Computed values

A neutral hafnium-site vacancy (next to 6 C) in BC3Hf4 (space group Pm-3m) (32-atom cell) was studied in PBEsol, where its density of states within about 0.4 eV of the Fermi level equals 0.345 states/eV per atom.
Within PBEsol, TiMoSiC3 (space group P3m1) is found to have a density of states within about 0.4 eV of the Fermi level of 0.238 states/eV per atom.
Tellurium on the antimony site in enargite-type Cu3S4Sb (1 in 4) was studied in HSE06, where its density of states within about 0.4 eV of the Fermi level equals 0.253 states/eV per atom.
the hafnium tantalum niobium carbide HfTa2NbC4 (space group Pmm2) was studied in SOGGA, where its density of states within about 0.4 eV of the Fermi level equals 0.315 states/eV per atom.
Within PBEsol, intermetallic Ti4Ta4W3 (space group C2/m) is found to have a density of states within about 0.4 eV of the Fermi level of 1.137 states/eV per atom.
Within r2SCAN, a nanosheet of Hf3Se6SnTe2 is found to have a density of states within about 0.4 eV of the Fermi level of 0.141 states/eV per atom.
Carbon on the oxygen site (3-fold site) in monoclinic BaBiO3 (space group C2/m) (8.33% C) was studied in r2SCAN, where its density of states within about 0.4 eV of the Fermi level equals 0.151 states/eV per atom.
Within r2SCAN, a neutral nitrogen self-interstitial in CN2Nb2V (space group P3m1) (48-atom cell) is found to have a density of states within about 0.4 eV of the Fermi level of 0.395 states/eV per atom.
intermetallic Ti9ZnIn2 (space group P4/mmm) was studied in HISS, where its density of states within about 0.4 eV of the Fermi level equals 0.796 states/eV per atom.
Within r2SCAN, the zirconium niobium nitride ZrNb3N4 (space group P-6m2) is found to have a density of states within about 0.4 eV of the Fermi level of 0.252 states/eV per atom.
Manganese on the nickel site (site 1 of 4) in Ge3Ni4Si5Ti4 (space group Pm) (1 in 8) was studied in r2SCAN+rVV10, where its density of states within about 0.4 eV of the Fermi level equals 0.603 states/eV per atom.
Within PBEsol, intermetallic MgAu2Bi (space group P4/mmm) (remark: doubtful) is found to have a density of states within about 0.4 eV of the Fermi level of 0.351 states/eV per atom.